First-principles data

We ran PBEsol on HSE06 geometries on an As substitutional on Al in AlN (charge +1, spin 1/2, about Cs symmetry, nucleus: As with 4 N at 1.92 to 2.04 Å, part of the defect, 2.04 Å from the atom with the most spin) (remark: this charge is never the stable one) and found that its Voronoi spin population of the atom is 0.210 electrons.
We ran transition-state theory on HSE06-D3(BJ)//r²SCAN+rVV10 on the reaction O-[C3H9Si]* + MoF6 → O-MoF5* + [C3H9Si]F at a full inhibitor layer of (dimethylamino)trimethylsilane (bound by SiMe3(NMe2) + H* → SiC3H9* + C2H7N; 2.7 per nm²) on non-crystalline Al2O3 with 7.2 surface OH groups per square nanometer (cell footprint 1.11 nm², gas pressure set to 10 Pa) (remark: not checked against measurements; one patch of a glass that a learned potential made; the slab has a lower form; with estimated vibrations) and found that its activation energy for reaction out of the adsorbed state from the Arrhenius equation at 400 °C is 1.21 eV, its log10 of the forward rate constant from the adsorbed state (s⁻¹) at 400 °C is 1.2, its log10 of the reverse rate constant in s⁻¹ at 400 °C is -1.6 and its log10 of the reaction probability at 400 °C is -11.4.
When the gas-phase reaction GaF3 + H2O → GaF2(OH) + HF is calculated with transition-state theory on PBE0-D3(BJ) (remark: not checked against measurements; the saddle lies below the separated products; the reactants first form a complex; the barrier from the reactants' complex may be much higher), the log10 k_eff (s⁻¹) per molecule at 100 Pa co-reactant pressure and 200 °C is 5.8, the log10 k_eff (s⁻¹) per molecule at 100 Pa co-reactant pressure and 300 °C is 6.1 and the log10 k_eff (s⁻¹) per molecule at 100 Pa co-reactant pressure and 400 °C is 5.7.
We ran ωB97X-D3(BJ) on gaseous MoCl(NMe2)⁺ (quartet, cation of: chloro(dimethylamido)molybdenum) and found that its Hirshfeld charge q(Mo) is 0.79 e, its Hirshfeld charge q(Cl) is -0.11 e, its Hirshfeld charge on the NMe2 ligand is 0.32 e, its Hirshfeld spin density on Mo is 2.91, its Hirshfeld spin density on Cl is 0.13 and its Hirshfeld spin population on the dimethylamido ligand is -0.03.
When Ni(cyclo[C(CHCH3)CHCHCHCH])(EtCp) adsorbed on Ni-terminated δ-Ni2Si(100) (axes b < a < c) is calculated with optB88-vdW//rev-vdW-DF2 (remark: the same calculation in rev-vdW-DF2 missed its lab check), the formation energy (reference species: Ni(s), CH4(g), H2(g)) is 11.07 eV.
We ran ωB97M-V/SMD//B3LYP-D4 with 12 explicit outer waters on the reaction [Ga(H2O)6]³⁺ + CO3²⁻ ⇌ [Ga(HCO3)(OH)(H2O)4]⁺ + H2O in aqueous solution (ligand, in any protonation state: carbonate) (remark: this method missed its lab check; the method's mean absolute error on like measurements is 1.8 log units) and found that its base-10 logarithm of the binding constant K at 25 °C is 10.4 and its standard Gibbs free energy of reaction at 25 °C is -59.5 kJ mol⁻¹.
When Cl2 adsorbate on a fluorinated wurtzite-type ZnO(10-10) slab, 11.9 F atoms/nm² (intact molecule, surface coverage 0.75 nm^-2) is calculated with r²SCAN+rVV10 (remark: the surface is metastable, as it has a lower form), the sum of the net atomic Bader charges over the adsorbate is 0.02 e and the vacuum-level change caused by the adsorbate is -0.17 eV.
When substitutional Ti on the Se site in freestanding 2H-MoSe2 monolayer is calculated with r²SCAN+rVV10, the most stable charge state for EF at midgap is 0.00 e.
We ran r²SCAN on HSE06 geometries on a complex of a C substitutional on Si and a C substitutional on N in β-Si3N4 (space group #176) (charge +2, spin 1/2, on the N site with 3 Si at a mean 1.73 Å, about Cs symmetry, nucleus: N with 1 C at 1.36 Å and 2 Si at 1.80 to 1.86 Å, 2.4 Å from the atom with the most spin, mean of 2 alike) (remark: in a test radical the isotropic part was over 25% off the all-electron value) and found that its isotropic hyperfine parameter A_iso of ¹⁴N is 11.8 MHz and its axial part b of the ¹⁴N hyperfine interaction (A∥ = a_iso + 2b) is 1.31 MHz.
We ran DFT-PBEsol on the Σ5 (310)[001] symmetric tilt coincidence-site-lattice boundary in CsCl-type NiAl with Ta occupying the Ni site (area per solute atom of 0.78 nm²) (remark: not checked against measurements) and found that its impurity segregation energy at the most favourable site with respect to a substitutional lattice site in bulk NiAl (negative = exothermic) is -2.02 eV.
We ran DFT (r2SCAN) on a complex of an O interstitial and a N interstitial in Si (charge +1, Cs symmetry, local vibrational mode: the 4th highest of 6) and found that its fraction of the mode's kinetic energy on a nearby Si atom (smaller contribution of 2 such atoms) is 0.03.
We ran LAK ΔSCF on r²SCAN geometries on an O atom (neighbours Zn at 1.93 Å (which has 3 O), In at 2.09 Å (4 O), In at 2.09 Å (5 O); 2.86 Å from the defect) at an O vacancy holding one H (charge +1; as H on metal; the missing O was bonded to 2 In, 1 Ga and 1 Zn; nearest metals Zn at 2.1 Å, Ga at 2.2 Å, In at 2.6 Å, In at 2.7 Å and Ga at 3.3 Å) in InGaZnO4 in a low-density amorphous state at 4.75 g/cm³ (remark: not checked against measurements; a learned potential made the glass; without the cell's charged background, about 0.2 eV higher per unit of positive charge) and found that its XPS chemical shift ΔEb of the O 1s level relative to its mean in the defect-free film is 0.56 eV.
When the reaction Sc* + 3 F* + Al(CH3)3(g) → Sc vacancy + ScF2(CH3)(g) + AlF(CH3)2(g) at a top Sc atom (originally bonded to 6 F) on ScF3(100) (6-fold coordinated site) (lateral cell area of 1.62 nm²) is calculated with r²SCAN+rVV10 (remark: this method missed its lab check on which materials etch; includes a rearrangement of the surface; the vacancy's form may be peculiar to r2SCAN+rVV10), the overall reaction energy per removed atom is 5.06 eV.
We ran ωB97X-D3(BJ) on gaseous C2F5I⁺ (doublet, cation of: pentafluoroiodoethane) and found that its length of the shortest C-F bond is 1.302 Å, its maximum C–F bond length is 1.336 Å, its C-C internuclear distance is 1.565 Å and its C–I bond length is 2.295 Å.
When the reaction Ru(EtCp)2 → C14H17Ru* + H* (by C-H scission; Ru(EtCp)2 = bis(ethylcyclopentadienyl)ruthenium) at a full inhibitor layer of 1,2-ethanedithiol (bound by ethanedithiol → C2H5S2* + ½ H2; 3.2 per nm²) on bare Ru(0001) surface (lateral cell area: 1.57 nm²) is calculated with optB88-vdW//r²SCAN+rVV10 (remark: not checked against measurements; the inhibitors move aside, over an unknown barrier), the saddle-point energy relative to the isolated reactants is 0.38 eV, the barrier height measured from the adsorbed state is 1.27 eV and the change in transition-state energy on inhibition, inhibited minus uninhibited, most favourable site on each surface is 2.05 eV.
When the gas-phase dissociative electron attachment e⁻ + POBr2 → POBr + Br⁻ is calculated with ωB97M-V//ωB97X-D3(BJ) (remark: not checked against measurements), the reaction threshold energy from thermochemistry at 0 K is -2.29 eV.
When Ba3Ga2Al3 (space group #194) (r²SCAN geometry) is calculated with LAK + Boltzmann transport with a constant mean free path (remark: the same calculation in r2SCAN missed its lab check), the effective carrier density derived from the magnitude of the averaged Hall coefficient at 295 K is 0.778 ×10²² cm⁻³ and the μH(295 K) per nm of mean free path is 2.56 cm2/V·s.
We ran DFT-PBEsol on perovskite BaTiO3 with 6 Ca for Ba in 8 formula units (one quasi-random cell, stress-free, space group P42mc, pseudocubic axes a ≤ b ≤ c) (remark: not checked against measurements; the perovskite cell's tilts and polarity may come from its cation order; includes local shifts around the defects) and found that its mean polar off-centring of titanium along the a axis is 0.000 Å, its avg. Ti polar shift ∥ b is 0.000 Å and its average Ti polar off-centering along c is 0.171 Å.
We ran r²SCAN with semicore states on an O atom (bonded to 3 In and 1 Ga at 1.88 to 2.34 Å) in amorphous In-Ga oxide (In:Ga = 3:1) (defect-free, quenched sample 4) (remark: such values missed their lab check; a learned potential made the glass) and found that its ¹⁷O C_Q is -3.01 MHz.
When the elementary step cyclo[CH2CH2CHCHCH2CHCHCH]* + O* -> cyclo[CH2CHCHCH2CHCHCHCH]* + OH* on the Cu(111) surface is calculated with rev-vdW-DF2, the stretched C-H bond length in the TS geometry (bond breaking) is 1.31 Å, the H-O separation at the saddle point for the nascent bond is 1.27 Å, the magnitude of the TS imaginary frequency with the slab atoms held fixed is 1212 1/cm, the net charge on the adsorbate at the saddle point (Bader partitioning) is -0.89 e and the ZPE difference between transition state and initial state is -0.16 eV.
When an In atom (bonded to 5 O; 3.44 Å from the defect) at an O vacancy holding one H (charge +1; as H on metal; the missing O was bonded to 3 In; nearest metals In at 2.1 Å, In at 2.3 Å, In at 2.5 Å, In at 3.1 Å and In at 3.2 Å) in amorphous indium-zinc oxide (5:1 In:Zn) is calculated with HSE06 on r²SCAN geometries (remark: such values missed their lab check, which had only other elements; a learned potential made the glass), the C_Q(¹¹⁵In) is -254 MHz.
When an O atom (neighbours Zn at 1.84 Å (which has 3 O), Zn at 1.92 Å (4 O), Zn at 2.01 Å (4 O), Zn at 2.12 Å (5 O); 2.83 Å from the defect) at an O vacancy (charge +2; the missing O was bonded to 2 In and 1 Zn; nearest metals In at 2.3 Å, Zn at 2.3 Å, In at 2.7 Å, Zn at 2.8 Å and Zn at 2.9 Å) in amorphous indium-zinc oxide (1:3 In:Zn) is calculated with r²SCAN with a full core hole (remark: such values missed their lab check; a learned potential made the glass), the O K-edge absorption onset shift relative to the same atom without the defect is -0.63 eV and the O K-edge absorption centroid shift relative to the same atom without the defect is -0.25 eV.
We ran r²SCAN + SOC on L12 Ni3Sn (space group #221) (r²SCAN geometry) and found that its average Fermi velocity is 1.80 ×10⁵ m/s.
When the reaction Ir(Me-amd)(CO)2* → Ir(CH3NC(CH3)NCH2)(CO)2* + H* on Al/Ir-terminated IrAl(110) (Me-amd: N,N'-dimethylacetamidinate) is calculated with optB88-vdW//rev-vdW-DF2 (remark: this method puts whole depositions too far uphill), the reaction energy for separately adsorbed reactants and products is 0.03 eV.
When layered hexagonal (held flat) GaN with Sc on 25% of the cation sites (clamped to the wurtzite phase's (0001) plane at +1% biaxial strain, one quasi-random Ga36Sc12N48 cell) is calculated with DFT (LDA) (remark: not checked against measurements), the cell parameter a is 3.271 Å and the lattice constant c is 4.744 Å.
We ran ωB97X-D3(BJ) on gaseous c-C4H7F (name: fluorocyclobutane) and found that its energy of zero-point vibrations is 2.838 eV.
When the InF⁺ + Cl + 2e⁻ channel in electron ionization of gaseous InFCl is calculated with CCSD(T)//ωB97X-D3(BJ) (remark: not checked against measurements), the reaction threshold energy from thermochemistry at 0 K is 11.71 eV.
When t-HfO2:Y (P42/nmc) with 6.25% Y on the cation sublattice and 1.56% charge-compensating V_O on the O sublattice (lattice-matched to the polar phase's (001) plane under 0% biaxial strain, own minimum-energy orientation, cation disorder from a single Hf30Y2O63 SQS) is calculated with r²SCAN+rVV10 (remark: not checked against measurements; the tetragonal cell is distorted, and is tetragonal only on average), the smallest pseudocubic lattice constant is 5.034 Å, the middle pseudocubic lattice parameter is 5.081 Å and the longest pseudocubic lattice constant is 5.245 Å.
When an O atom (neighbours In at 2.08 Å (which has 6 O), In at 2.15 Å (5 O), In at 2.16 Å (5 O), In at 2.26 Å (6 O)) in amorphous In2O3 (defect-free, quenched sample 1, 1 eV broadening, energy scale calibrated to ZnO's measured peak) is calculated with r²SCAN with half a core hole (remark: such values missed their lab check; a learned potential made the glass), the O K-edge absorption threshold (taken at a cross-section of 0.25 Mb) is 531.67 eV, the intensity-weighted mean energy of the O K-edge absorption (528–548 eV) is 538.57 eV, the energy of the 1st of 2 peaks in the oxygen K-edge X-ray absorption spectrum is 533.6 eV and the E_peak (O K-edge XAS, 2nd of 2 peaks) is 538.3 eV.
When an O atom (neighbours Zn at 1.91 Å (which has 4 O), Zn at 2.00 Å (4 O), In at 2.11 Å (6 O); 2.09 Å from the defect) at an O vacancy holding one H (charge +1; as H on metal; the missing O was bonded to 1 In and 3 Zn; nearest metals Zn at 1.7 Å, In at 2.2 Å, Zn at 2.4 Å, Zn at 2.5 Å and In at 3.3 Å) in amorphous indium-zinc oxide (1:1 In:Zn) is calculated with HSE06 on r²SCAN geometries (remark: such values missed their lab check; a learned potential made the glass), the ¹⁷O C_Q is 3.92 MHz and the EFG asymmetry parameter η is 0.67.
When a Si dangling bond (backed by three N) near the interface of Si3N4 on the polar faces of Al0.25Ga0.75N (1.0 Å into the amorphous Si3N4 from interface 2, the N face, (000-1), of Al0.25Ga0.75N against Si3N4, total charge 0, reaction: Si• + HF → Si-F + H) is calculated with DFT (r2SCAN) (remark: one path at one site in one model; the released atom ends up bonded, not free; a doubtful saddle; no saddle lies above both ends; not checked against measurements), the energy of the transition state with respect to the neutral dangling bond plus free HF is -0.55 eV.
We ran DFT (r2SCAN) on wurtzite AlN with Gd on 4.17% of the cation sites (stress-free, one quasi-random Al46Gd2N48 cell) and found that its static dielectric constant perpendicular to c at fixed strain is 8.20 and its static dielectric tensor component ε33 at fixed strain is 9.70.